{"formula": "hydroxylated α-cristobalite SiO2(101) (single silanols, 4.9 OH/nm²)", "case": "band of the C-C stretch of CH3 bonded to C (mixed with the symmetric N-C stretch of CH2 bonded to C and N; rock of CH3 bonded to C; the 2nd highest in wavenumber of 3 such; one mode per cell) at the reacting site after the step O-H* + SiMe3(NEt2) → O-SiMe2(NEt2)* + CH4, 1.6 nm² surface cell", "xc": "PBEsol", "remark": "not checked against measurements; the product may have lower forms; rough, from few k-points", "per-cell infrared absorption intensity summed over x and y in the surface plane [km/mol]": 28}
{"formula": "otherwise H-passivated (110) surface of Si", "case": "band of the symmetric Sn-H stretch of SnH3 bonded to Si (one mode per cell) at the reacting site after the step SnH4(g) → SnH3* + H* (at two bonded surface atoms (bare Si and bare Si)), 1.3 nm² surface cell", "xc": "PBEsol", "remark": "not checked against measurements; the product may have lower forms; rough, from few k-points", "per-cell infrared absorption intensity summed over x and y in the surface plane [km/mol]": 1.5}
{"formula": "HfO2(-111) (monoclinic, hydroxylated, terminal OH 2.3/nm², bridging OH 2.3/nm²)", "case": "band of the bend of OH bonded to two Hf (the 5th highest in wavenumber of 6 such; one mode per cell) at the reacting site after the step O-H* + TaCl5 → O-TaCl4* + HCl, 1.3 nm² surface cell", "xc": "r2SCAN+rVV10", "remark": "not checked against measurements; the product may have lower forms; less sure, as it couples to atoms that were held", "surface-normal component of the infrared intensity per cell [km/mol]": 8.1}
{"formula": "β-Si3N4(0001) surface terminated with 6.0 NH2 and 6.0 NH per nm²", "case": "band of the rock of NH2 bonded to Si (mixed with the bend of NH bonded to two Si; the lower in wavenumber of 2 such; one mode per cell) at the reacting site before the step N-MoF5* + N2H4 → N-MoF4(NHNH2)* + HF (earlier: MoF6 binds at N-H and loses F as HF; one surface proton had also moved), 1.5 nm² surface cell", "xc": "rev-vdW-DF2", "remark": "not checked against measurements", "surface-normal component of the infrared intensity per cell [km/mol]": 0.3}
{"formula": "amorphous InGaZnO4 with 6.9 OH per nm²", "case": "band of the O-H stretch of hydrogen-bonded OH bonded to Si (one mode per cell) at the reacting site after the step O-SiH2(NEt2)* + H2O → O-SiH2(OH)* + HNEt2 (earlier: SiH2(NEt2)2 binds at O-H and loses NEt2 as HNEt2), 1.2 nm² cell", "xc": "PBEsol", "remark": "not checked against measurements; one small patch, and a learned potential made the glass; the product may have lower forms", "surface-normal component of the infrared intensity per cell [km/mol]": 16}